Formula; Symmetry; Method; B_0 [GPa]
BaSrMgS2I2; I4mm; PBEsol; 37
molybdenum gallium oxide MoGaO4; I41md; PET-OMat-S (machine-learned potential); 198
Ga2Al3As4Sb; Imm2; PBEsol; 67
Cd2Zn3S4Se; Imm2; MACE-MPA-0+D3(BJ) (machine-learned potential); 67
intermetallic Ta2Ru3IrAl2; P4mm; PET-OMAD-S (machine-learned potential); 233
intermetallic CoNiCu4; P3m1; PBEsol; 188
Zn5SeTe4; Cm; PET-MAD-S 1.6 (machine-learned potential); 49
CaMn4Ge6; I-42m; PBEsol; 125
Bi2SSe2; C2/m; LDA; 45
SrAsP2; P-1; PET-OMAD-S (machine-learned potential); 46
titanium tantalum carbide TiTa2C2; C2/c; PET-OMAD-S (machine-learned potential); 222
Ta3TiMo5; Cm; EAM (force field); 216
Nb4AlGeC2; P-6m2; HISS; 212
intermetallic Sr2MgSn; Fm-3m; PET-MAD-S 1.6 (machine-learned potential); 25
Al3In2GaP4As2; Cm; MACE-MPA-0 (machine-learned potential); 78
cadmium mercury oxide CdHg5O6; P-1; SevenNet-0+D3(BJ) (machine-learned potential); 47